Computed values

Q: What does the study of adsorption in HSE06 (starting from r2SCAN's structures) give for the stannite copper cadmium tin sulfide(102) surface?
A: The Ead of S using HSE06 is 0.55 eV.

Q: What does r²SCAN give for B1 C1 Th1 (P4_122)?
A: The density is 9.29 g cm⁻³, the ΔE vs. competing phases is -24 meV/atom, the crystal binding energy relative to isolated atoms is 7.16 eV atom⁻¹ and the N(EF) is 0.33 per eV per atom.
Experimentally, it has a density of 9.47 g/cm³ (from unit cell).

Task: estimate the r2SCAN+rVV10 result for Ag3 Bi1 Te3 (R-3).
Answer: magnetic moment 0.0 μB/atom

Task: estimate the r2SCAN+U result for the B2 Ni5 O10 Zr1(110) surface (Pnma).
Answer: valence band maximum below the vacuum level 5.5 eV

Task: estimate the r2SCAN+rVV10 result for the (121) surface of BaPd3Sb (Imma).
Answer: surface energy σ 1.1 J/m2

Task: estimate the r2SCANh result for ZnV3O7 (Pnma).
Answer: calculated smallest valence-to-conduction band separation at the same k-point 2.63 eV, density 4.13 g cm⁻³ and ΔE vs. competing phases 30 meV/atom

Q: What does HSE give for Ca5 Mn1 O6 (C2/m)?
A: The atomic volume is 13 A^3/atom.

Task: estimate the r²SCAN result for a (100) slab of niobium iron antimonide (NbFeSb) (F-43m) (without spin polarization).
Answer: surface energy σ 2.4 J/m2

Q: What does r²SCAN give for an interstitial H atom in Fe7 Mn2 (P-3m1)?
A: The E_bind (single H interstitial) is 0.03 eV, the change in cell volume induced by one extra hydrogen atom is 1.5 Å³, the net spin moment change of the simulation cell after inserting one hydrogen atom is -0.41 μ_B and the decrease in total magnetic moment on adding one H atom is 0.41 μ_B.

Task: estimate the HSE result for O3 Ti1 Tl2 (Pnma).
Answer: calculated smallest valence-to-conduction band separation at the same k-point 2.86 eV and calculated Eg^SOC 2.72 eV

Task: estimate the r²SCAN result for the (40-1) surface of Sr2W2N5 (C2/m).
Answer: surface energy σ 0.8 J/m2

Task: estimate the r²SCAN result for Zr2Cu2Si3 (P4/nmm).
Answer: magnetic moment 0.0 μB/atom

Q: What does r²SCAN give for TiIr (Pm-3m)?
A: The max. atomic moment is 0.47 μ_B, the saturation magnetic polarisation Js is 0.28 T and the modulus of the electron spin polarization P(EF) is 61 %.

Task: estimate the r2SCAN+rVV10 result for the Ru2 Y1 Zr1(210) surface (P4/mmm).
Answer: surface energy σ 2.4 J/m2

Task: estimate the r²SCAN result for a neutral N vacancy in ZrTi2N3 (Immm).
Answer: change in net magnetic moment per vacancy 0.00 μ_B

Task: estimate the r²SCAN result for Al1 Pa3 (I4/mmm).
Answer: magnetic moment 0.0 μB/atom

Q: What does r2SCAN+rVV10 give for 1T-vanadium diselenide?
A: The particle elongation (Gibbs–Wulff construction) is 1, the flatness of the crystal's equilibrium form is 2.22, the relative area of the most exposed facet family in the Wulff construction is 45 %, the weighted surface energy of the Wulff shape is 0.34 J/m2, the formation energy of a 5-nanometer particle is -0.783 eV atom⁻¹ and the sphericity of the Wulff shape is 0.84.

Q: What does r2SCAN+rVV10 give for cesium hexafluorohafnate (Cs2HfF6) (P-3m1)?
A: The density is 5.48 g cm⁻³, the ΔE vs. competing phases is -40 meV/atom and the crystal binding energy relative to isolated atoms is 5.27 eV atom⁻¹.

Q: What does r2SCAN+U give for Mg1 O20 Ti11 (Cm)?
A: The magnetic moment is 0.0 μB/atom.

Task: estimate the r²SCAN result for the (100) surface of MgNb2O6 (P42/mnm).
Answer: surface energy σ 1.0 J/m2

Q: What does r2SCAN+rVV10 give for La4Bi2S9 (Pnma)?
A: The atomic volume is 25 A^3/atom.

Q: What does r2SCANh give for Al1 In1 O4 Zn1 (Cmcm)?
A: The atomic volume is 11 A^3/atom.

Q: What does r²SCAN give for the D019 WIr3(10-10) surface?
A: The vacuum work function is 5.2 eV.

Task: estimate the r²SCAN result for Be31 Fe1 O32 (Fmm2).
Answer: ΔHf -2.9 eV atom⁻¹

Task: estimate the r²SCAN result for Ca3Ga3N5 (P-1).
Answer: density 4.37 g cm⁻³, ΔE vs. competing phases 35 meV/atom and crystal binding energy relative to isolated atoms 4.36 eV atom⁻¹

Task: estimate the r²SCAN result for the (116) surface of BaAl2Ge2 (I4/mmm).
Answer: surface energy σ 0.7 J/m2

Task: estimate the r2SCAN+U result for Cr1 Ni8 O32 Rh15 (Cm) (remark: the magnetic order is undecided).
Answer: max. atomic moment 2.44 μ_B, saturation magnetic polarisation Js 0.02 T and min(E_non-FM) − EFM -6 meV per magnetic atom

Q: What does r2SCAN+rVV10 give for CCPS (CuCrP2S6) (C2) (remark: the magnetic order is undecided)?
A: The max. atomic moment is 2.80 μ_B, the saturation magnetic polarisation Js is 0.00 T and the min(E_non-FM) − EFM is -1 meV per magnetic atom.

Q: What does LDA give for Zr2GaC MAX phase?
A: The density is 6.76 g cm⁻³, the ΔE vs. competing phases is 30 meV/atom and the N(EF) is 0.34 per eV per atom.

Task: estimate the r²SCAN result for potassium tetrasilicate (K2Si4O9) (P-1).
Answer: density 2.35 g cm⁻³, ΔE vs. competing phases -4 meV/atom and crystal binding energy relative to isolated atoms 5.92 eV atom⁻¹
In experiments on K2Si4O9 (phase not stated), the density is 2.335 g/cm³.

Q: What does GGA-PBEsol give for In1 La2 O2 (I4/mmm)?
A: The atomic volume is 23 A^3/atom.

Q: What does revTPSS give for Ag1 Cu1 Ti4 (P4/mmm)?
A: The density is 6.34 g cm⁻³ and the N(EF) is 0.61 per eV per atom.